DFT results

NaCaI₃ [R3c] | G₀W₀@r²SCAN (with r²SCAN's spin-orbit coupling added) | computed min. direct gap (G0W0, incl. SOC) 6.04 eV | computed minimum direct gap minus fundamental gap from G0W0 with spin-orbit coupling 0.00 eV
SrHg₃ [P6₃/mmc] | r²SCAN, from the optical spectrum | ħω_p (Drude) 5.32 eV
Sn₂SeBr₂ [R3̄m] | HSE06+D3 | computed E_g 1.13 eV
Ba₂HgO₃ [R3̄m] | r²SCAN, of the electrons alone | birefringence Δn 0.186 | refr. index 1.929